First-principles data

| Formula | Symmetry | Case | Method | Electron work function [eV] | experiment |
|---|---|---|---|---|---|
| B2 PtAl | Pm-3m | (110) surface, 15.3 Å film | DFT-PBE | 4.74 | - |
| ordered Zr0.5Ti0.5Si (010) | No. 26 | 5.1 Å thick layer | DFT-PBE | 3.91 | - |
| potassium barium antimonide K5Ba2Sb3 | - | slab model of the (100) surface, film thickness ~9 Å, plane indexed on the ordered lattice | DFT-PBEsol | 2.50 | - |
| gallium(III) antimonide (100) | No. 119 | 13.6 Å thick layer | DFT (LDA) | 4.55 | GaSb (F-43m): work function 4 eV (single crystal, (100) face, p-type) |